C (carbon) (#227), interstitial H neighboring substitutional S (H_i–S_C), N↑ − N↓ equivalent to 0 μB at q = +1 and 1 μB at q = 0 by HSE06 + one-dimensional multiphonon theory (remark: the carrier changes its orbital on the way; from an extrapolated curve; other routes probably dominate; such values missed their lab check badly, and real capture can be far faster) → electron trapping cross-section at room temperature, direct multiphonon mechanism, trap charge +1 before capture 4.2e-17 cm², electron trapping cross-section at 150 K, direct multiphonon mechanism, trap charge +1 before capture 4.9e-17 cm², electron trapping cross-section at 450 K, direct multiphonon mechanism, trap charge +1 before capture 6.6e-17 cm², nonradiative electron capture coefficient at room temperature, direct multiphonon emission, for a center initially in charge state +1 7.1e-10 cm³/s, apparent activation energy for thermally activated electron capture, from σ_n(T) near 300 K, capture at charge +1 0.02 eV
cubic indium(III) oxide, Sn-for-In substitution neighboring a Mg-for-In substitution (Sn_In–Mg_In), charge +1, spin 1/2, on the In site with 6 O at a mean 2.18 Å and the In site with 6 O at a mean 2.19 Å, about C1 symmetry, nucleus: O with 1 Mg at 2.09 Å and 3 In at 2.20 to 2.25 Å, 2.55 Å from the atom with the most spin by r2SCAN on HSE06 geometries → ¹⁷O C_Q -2.70 MHz, net unpaired spin inside the atomic Voronoi polyhedron 0.198 electrons